Simulation summary

When SnSi3 [R3m] is calculated with GFN1-xTB (tight binding), the lowest zone-center optical phonon frequency (negative if imaginary) is 57.04 cm⁻¹.
We ran EAM (force field) on MgCu2-type W2Zr (-1.2% (001) biaxial strain) and found that its lowest zone-center optical phonon frequency (negative if imaginary) is 85.73 cm⁻¹.
We ran PET-MAD-S 1.6 (machine-learned potential) on BaCdF4 [R-3m] and found that its lowest zone-center optical phonon frequency (negative if imaginary) is 50.55 cm⁻¹.
When Cd2ZnTe3 [Imm2] (+1.5% uniaxial strain along [001]) is calculated with MACE-MPA-0 (machine-learned potential), the lowest zone-center optical phonon frequency (negative if imaginary) is 35.70 cm⁻¹.
When N5V4Zr [Immm] is calculated with PET-OMAD-S (machine-learned potential), the lowest zone-center optical phonon frequency (negative if imaginary) is -178.6 cm⁻¹.
We ran PET-OMAD-S (machine-learned potential) on AuMg4As3 [P-6m2] and found that its lowest zone-center optical phonon frequency (negative if imaginary) is -66.39 cm⁻¹.
We ran LDA on ReSSe [P-3m1] and found that its lowest zone-center optical phonon frequency (negative if imaginary) is 26.17 cm⁻¹.
We ran PET-OMat-S (machine-learned potential) on GePbSeTe [P4/mmm] and found that its lowest zone-center optical phonon frequency (negative if imaginary) is -134.5 cm⁻¹.
When MoO6W [P2_1] is calculated with PBEsol, the lowest zone-center optical phonon frequency (negative if imaginary) is 48.89 cm⁻¹.
We ran PBEsol on wurtzite AsGa and found that its lowest zone-center optical phonon frequency (negative if imaginary) is 55.87 cm⁻¹.
We ran PBEsol on a sheet of Br2Cd and found that its lowest zone-center optical phonon frequency (negative if imaginary) is 74.86 cm⁻¹.
We ran PBE on B2 RuSi (sheared by +1.2% between the [001] and [110] axes) and found that its lowest zone-center optical phonon frequency (negative if imaginary) is 205.4 cm⁻¹.
We ran SevenNet-0 (machine-learned potential) on GeN4SiZn2 [Pc] and found that its lowest zone-center optical phonon frequency (negative if imaginary) is 129.3 cm⁻¹.
We ran Vashishta (force field) on zinc-blende InP (-2% [111] uniaxial strain) and found that its lowest zone-center optical phonon frequency (negative if imaginary) is 324.6 cm⁻¹.
When AlN2Sc [R-3m] (+3% uniaxial deformation along [11-20], cell otherwise fixed) is calculated with PET-OMat-S (machine-learned potential), the lowest zone-center optical phonon frequency (negative if imaginary) is 183.2 cm⁻¹.
When Ge3Ni6Si3Ti [P-6m2] is calculated with PET-OMat-S (machine-learned potential), the lowest zone-center optical phonon frequency (negative if imaginary) is -91.58 cm⁻¹.
When Sr2AlNbO6 [P4/mmm] is calculated with PBEsol, the lowest zone-center optical phonon frequency (negative if imaginary) is 52.20 cm⁻¹.
We ran PET-OMat-S (machine-learned potential) on Cr4VN5 [R-3m] and found that its lowest zone-center optical phonon frequency (negative if imaginary) is 93.25 cm⁻¹.
When CdSe2Zn [P6_3mc] (+3% (0001) biaxial strain) is calculated with PET-OMat-S (machine-learned potential), the lowest zone-center optical phonon frequency (negative if imaginary) is 32.44 cm⁻¹.
We ran MACE-MPA-0 (machine-learned potential) on AlNi3 [Fm-3m] and found that its lowest zone-center optical phonon frequency (negative if imaginary) is 173.8 cm⁻¹.
When CoFeNi2 [R-3m] is calculated with SevenNet-l3i5 (machine-learned potential), the lowest zone-center optical phonon frequency (negative if imaginary) is 92.00 cm⁻¹.
We ran PET-OMAD-S (machine-learned potential) on wurtzite InN [P63mc] (+0.75% shear strain between [11-20] and [0001]) and found that its lowest zone-center optical phonon frequency (negative if imaginary) is 78.45 cm⁻¹.
We ran PET-OMat-S (machine-learned potential) on CoMnNiPt [P4mm] (remark: doubtful: it relaxed to a cell whose proportions differ from the given one's by over 8%) and found that its lowest zone-center optical phonon frequency (negative if imaginary) is 119.5 cm⁻¹.
We ran SevenNet-0 (machine-learned potential) on Ge9Pb [R3m] and found that its lowest zone-center optical phonon frequency (negative if imaginary) is 20.32 cm⁻¹.